Crystal & Symmetry & observed & Functional & Result \\
\hline
CsCl-type InLa & - & - & SevenNet-0 (machine-learned potential) & Voigt–Reuss–Hill shear modulus 5.37 GPa; VRH Young's modulus 15.50 GPa; elastic constant C$_{11}$ 46.78 GPa; elastic constant C$_{12}$ 44.05 GPa; elastic constant C$_{44}$ 12.13 GPa; Poisson's ratio (Voigt–Reuss–Hill average) 0.443 \\
β-brass (CuZn) & #221 & shear modulus = 36.9 GPa (298 K, Hill average of single-crystal elastic constants, ultrasonic), C11 = 129 GPa (298 K, adiabatic), C12 = 109.7 GPa (298 K, adiabatic), C44 = 82.2 GPa (beta-brass, single crystal, 298 K, ultrasonic pulsing), Poisson's ratio = 0.356 (298 K, adiabatic, Hill average of single-crystal elastic constants, ultrasonic); CuZn (bcc): Young's modulus = 98.067 GPa (polycrystal) & PET-OMat-S (machine-learned potential) & Voigt–Reuss–Hill shear modulus 33.03 GPa; VRH Young's modulus 90.41 GPa; elastic constant C$_{11}$ 122.7 GPa; elastic constant C$_{12}$ 110.7 GPa; elastic constant C$_{44}$ 83.52 GPa; Poisson's ratio (Voigt–Reuss–Hill average) 0.369 \\
Al$_{4}$Ni$_{3}$Pt & #6 & - & SevenNet-l3i5 (machine-learned potential) & Voigt–Reuss–Hill shear modulus 50.75 GPa; VRH Young's modulus 138.0 GPa \\
lambda-MnO$_{2}$ & - & - & PBE & Voigt–Reuss–Hill shear modulus 67.58 GPa; VRH Young's modulus 167.0 GPa; elastic constant C$_{11}$ 168.2 GPa; elastic constant C$_{12}$ 73.72 GPa; elastic constant C$_{44}$ 85.93 GPa \\